DFT results

At the r²SCAN+rVV10 level, orthorhombic Ga2SeS2 in Imm2, no. 44 shows a crystallographic density Dx of 4.19 g/cm³, a formation energy with respect to competing phases of 12 meV/atom and a crystal binding energy relative to isolated atoms of 3.75 eV atom⁻¹.
According to DFT (r2SCAN), tetragonal CuBeP in P4/nmm, no. 129 (treated as non-magnetic) has a crystallographic density Dx of 4.60 g/cm³ and a crystal binding energy relative to isolated atoms of 3.92 eV atom⁻¹.
According to r²SCAN+U, rhombohedral CoFe4AlO8 in R3m, no. 160 has a crystallographic density Dx of 4.92 g/cm³ and a formation energy with respect to competing phases of 22 meV/atom.
At the r²SCAN+rVV10 level, orthorhombic Tl2Mn2CrS4 in Ibam, no. 72 shows a crystallographic density Dx of 5.72 g/cm³ and a crystal binding energy relative to isolated atoms of 3.86 eV atom⁻¹.
At the DFT (r2SCAN) level, tetragonal VGa in I4_1/amd, no. 141 shows a crystallographic density Dx of 7.23 g/cm³, a formation energy with respect to competing phases of 99 meV/atom, a crystal binding energy relative to isolated atoms of 3.96 eV atom⁻¹ and a N(EF) of 0.66 per eV per atom.
At the DFT (r2SCAN) level, tetragonal K2Np4O13 in I4/mmm, no. 139 shows a crystallographic density Dx of 7.05 g/cm³ and a crystal binding energy relative to isolated atoms of 5.76 eV atom⁻¹.
At the vdW-DF-cx level, tetragonal thorium nitride bromide in P4/nmm, no. 129 shows a crystallographic density Dx of 8.73 g/cm³ and a formation energy with respect to competing phases of -313 meV/atom.
At the r²SCAN+rVV10 level, monoclinic Cs3Nb4Se12 in Cm, no. 8 shows a crystallographic density Dx of 4.83 g/cm³, a formation energy with respect to competing phases of 81 meV/atom, a crystal binding energy relative to isolated atoms of 4.27 eV atom⁻¹ and a N(EF) of 0.36 per eV per atom.